Calculated properties

- LiPH2Se2 in C2/m: r2SCAN+rVV10 formation enthalpy -0.4 eV atom⁻¹
- Hf2Sc13 in P-1: r2SCAN meta-GGA net magnetization 0.0 μB/atom
- Ag2Ca2Ba3 in C2/m: r2SCAN meta-GGA orbital-resolved DOS at EF for Ba 5d (eV⁻¹ per Ba atom) 1.26, orbital-resolved DOS at EF for Ca 3d (eV⁻¹ per Ca atom) 0.54, orbital-resolved DOS at EF for Ag 4d (eV⁻¹ per Ag atom) 0.028
- AlZnAu4Mg2 in R-3m: r2SCAN meta-GGA volume 17 Å³ per atom
- FrBrCl2 in R-3m: r2SCAN + SOC r2SCAN band gap with spin-orbit coupling 2.66 eV
- Pd4AuSn in C2/m: r2SCAN meta-GGA formation enthalpy -0.3 eV atom⁻¹
- SrTeO3 in Pnma: r2SCAN meta-GGA formation enthalpy -2.1 eV atom⁻¹
- BaHgF6 in R-3m: r2SCAN shifted to the HSE06 gap calculated offset of the absorption onset above the band gap 0.03 eV, direct-transition absorption onset at α = 10 × 10⁴ cm⁻¹ 2.51 eV, α at 589 nm (direct transitions only) 0.00 per μm, ideal solar cell efficiency η (thickness L = 0.5 μm, direct absorption) 10.0 %
- SrRh2InGe in P4/nmm: r2SCAN meta-GGA reflectivity at 450 nm 52 %, reflectivity at 550 nm 54 %, reflectivity at 633 nm 60 %, reflectivity at 650 nm 61 %
- C34H32CoN6O6 in P-1: r2SCAN+rVV10 net magnetization 0.0 μB/atom
- Tl2GeBr4 in C2/m: r2SCAN+rVV10 shifted to the HSE06 gap calculated offset of the absorption onset above the band gap 0.25 eV, direct-transition absorption onset at α = 10 × 10⁴ cm⁻¹ 3.41 eV, α at 589 nm (direct transitions only) 0.00 per μm, ideal solar cell efficiency η (thickness L = 0.5 μm, direct absorption) 12.9 %
- VCa2N3 in Cmce: r2SCAN meta-GGA electric field gradient Vzz at V 4.17 ×10²¹ V/m², η of the EFG at V 0.53, absolute value of the nuclear quadrupole coupling constant of vanadium 5.24 MHz, highest nuclear quadrupole resonance frequency of vanadium 1.09 MHz